Calculated properties

HfTiV2O8 (Cmm2), neutral vanadium vacancy (site 2 of 2), cell size N_atoms = 24 | r2SCAN | density of electronic states g(E) within roughly 0.4 eV on either side of the Fermi level: 0.082 states/eV per atom | electron spin polarization in an energy window around EF: -38.16 % | cell spin magnetic moment: 0.944 μ_B | maximum local spin moment: 0.345 μ_B
Ru3PtO8 (Cmmm), N substituting for O (site 2 of 3), 12.5% N | TPSS (remark: doubtful: the average over energy may be far from the value at the Fermi level itself, and can even change the other way) | density of electronic states g(E) within roughly 0.4 eV on either side of the Fermi level: 0.527 states/eV per atom
GaAl (R-3m) | RPBE | density of electronic states g(E) within roughly 0.4 eV on either side of the Fermi level: 0.411 states/eV per atom
TaMoN (P4/nmm) | PBE | density of electronic states g(E) within roughly 0.4 eV on either side of the Fermi level: 0.286 states/eV per atom
C14 ZrAl2 (P63/mmc), neutral C interstitial, 36-atom cell | WC | density of electronic states g(E) within roughly 0.4 eV on either side of the Fermi level: 0.386 states/eV per atom
Fe8CN (Fm-3m) | PBE | density of electronic states g(E) within roughly 0.4 eV on either side of the Fermi level: 1.070 states/eV per atom | electron spin polarization in an energy window around EF: -37.08 % | maximum local spin moment: 3.030 μ_B
CuSi2P3 (P3m1), germanium-on-phosphorus substitution (next to 4 Si), substituted fraction x = 1/12 | PBEsol | density of electronic states g(E) within roughly 0.4 eV on either side of the Fermi level: 0.322 states/eV per atom
PdTeSe (P213) | PBE | density of electronic states g(E) within roughly 0.4 eV on either side of the Fermi level: 0.541 states/eV per atom
Ta5MoC6 (C2/m) | r2SCAN | density of electronic states g(E) within roughly 0.4 eV on either side of the Fermi level: 0.329 states/eV per atom
rocksalt TaC, neutral carbon vacancy, cell size N_atoms = 32 | r2SCAN | density of electronic states g(E) within roughly 0.4 eV on either side of the Fermi level: 0.306 states/eV per atom
Rb4VS4 (P-43m), neutral sulfur self-interstitial, cell size N_atoms = 36 | r2SCAN | density of electronic states g(E) within roughly 0.4 eV on either side of the Fermi level: 0.269 states/eV per atom | electron spin polarization in an energy window around EF: 51.68 % | cell spin magnetic moment: 2.071 μ_B | maximum local spin moment: 0.996 μ_B
Si4C (I-4m2), antimony-on-silicon substitution (site 5 of 5), doped with 12.5% antimony | optB88-vdW | density of electronic states g(E) within roughly 0.4 eV on either side of the Fermi level: 0.205 states/eV per atom
HfZrTa2Te8 (P2/m) | PBE | density of electronic states g(E) within roughly 0.4 eV on either side of the Fermi level: 0.448 states/eV per atom
TiMoS2Te2 (P3m1), indium-on-titanium substitution, substituted fraction x = 1/4 | LDA | density of electronic states g(E) within roughly 0.4 eV on either side of the Fermi level: 0.377 states/eV per atom
La4CuNiO8 (Cmmm) | PBE+U (remark: doubtful) | density of electronic states g(E) within roughly 0.4 eV on either side of the Fermi level: 0.168 states/eV per atom | electron spin polarization in an energy window around EF: -16.89 % | mixing enthalpy with respect to I4/mmm La2CuO4 and I4/mmm La2NiO4: -22.97 meV atom⁻¹
fluorite-type Al2Cu, neutral interstitial nitrogen atom, cell size N_atoms = 24 | PBEsol | density of electronic states g(E) within roughly 0.4 eV on either side of the Fermi level: 0.320 states/eV per atom
WMo3N4 (P-3m1) | r2SCAN | density of electronic states g(E) within roughly 0.4 eV on either side of the Fermi level: 0.393 states/eV per atom
TiNbRu4Al2 (R-3m), neutral aluminum vacancy, cell size N_atoms = 32 | PBE (remark: doubtful) | density of electronic states g(E) within roughly 0.4 eV on either side of the Fermi level: 0.659 states/eV per atom
Co5O8 (F-43m), copper-on-cobalt substitution (4-fold site), substituted fraction x = 1/10 | LDA (remark: doubtful) | density of electronic states g(E) within roughly 0.4 eV on either side of the Fermi level: 0.767 states/eV per atom | electron spin polarization in an energy window around EF: -45.47 %
γ-MgAgSb, silicon-on-antimony substitution, substituted fraction x = 1/8 | PBEsol | density of electronic states g(E) within roughly 0.4 eV on either side of the Fermi level: 0.156 states/eV per atom
LaAl6 (P4/nbm), Zr substituting for La, 1 in 4 | AM05 | density of electronic states g(E) within roughly 0.4 eV on either side of the Fermi level: 0.321 states/eV per atom
ZnAsS (Pnma) | LDA | density of electronic states g(E) within roughly 0.4 eV on either side of the Fermi level: 0.195 states/eV per atom
TaNb2CN2 (P3m1), tungsten-on-niobium substitution (next to 6 N), substituted fraction x = 1/8 | LDA | density of electronic states g(E) within roughly 0.4 eV on either side of the Fermi level: 0.308 states/eV per atom
rocksalt ZrC, neutral zirconium vacancy, cell size N_atoms = 32 | PBEsol | density of electronic states g(E) within roughly 0.4 eV on either side of the Fermi level: 0.265 states/eV per atom
ZrTiSi4 (F222), arsenic-on-silicon substitution (next to 9 Si, 2 Ti and 3 Zr), doped with 6.25% arsenic | WC | density of electronic states g(E) within roughly 0.4 eV on either side of the Fermi level: 0.309 states/eV per atom
NbWS2Te2 (P3m1), bismuth-on-tellurium substitution (next to 3 Nb), doped with 25% bismuth | PBEsol (remark: doubtful) | density of electronic states g(E) within roughly 0.4 eV on either side of the Fermi level: 0.413 states/eV per atom
SnMo3S8 (P-6m2), neutral sulfur-on-molybdenum antisite defect (site 2 of 2), cell size N_atoms = 36 | optB88-vdW | density of electronic states g(E) within roughly 0.4 eV on either side of the Fermi level: 0.164 states/eV per atom
SrAl4 (I4/mmm) | r2SCAN | density of electronic states g(E) within roughly 0.4 eV on either side of the Fermi level: 0.253 states/eV per atom
La2AgCuSi2 (P-6m2), In substituting for Ag, 1 in 4 | PBE+D3 | density of electronic states g(E) within roughly 0.4 eV on either side of the Fermi level: 0.647 states/eV per atom
Mo3ReTe8 (Pmm2), neutral molybdenum-on-tellurium antisite defect (site 4 of 4), cell size N_atoms = 24 | rVV10 | density of electronic states g(E) within roughly 0.4 eV on either side of the Fermi level: 0.473 states/eV per atom
HfIr3 (Pm-3m), yttrium-on-hafnium substitution, substituted fraction x = 1/8 | LAK | density of electronic states g(E) within roughly 0.4 eV on either side of the Fermi level: 0.675 states/eV per atom
NiPt3Si4 (I4mm) | PBE | density of electronic states g(E) within roughly 0.4 eV on either side of the Fermi level: 0.223 states/eV per atom